DFT results

Within r²SCAN, a Zn atom (bonded to 4 O; 3.49 Å from the defect) at an O vacancy holding one H (charge +1; as H on metal; the missing O was bonded to 3 In and 1 Ga; nearest metals Ga at 1.9 Å, In at 2.3 Å, In at 2.4 Å, In at 2.5 Å and In at 3.0 Å) in amorphous InGaZnO4 of low density (5.53 g/cm³) (remark: not checked against measurements; a learned potential made the glass; without the cell's charged background, about 0.2 eV higher per unit of positive charge; with the core hole its sign may differ) is found to have an initial-state ΔBE(Zn 1s) vs. the Zn mean in the defect-free film of 0.02 eV and an initial-state Zn 1s core-level binding energy shift relative to the same atom in the defect-free structure of 0.07 eV.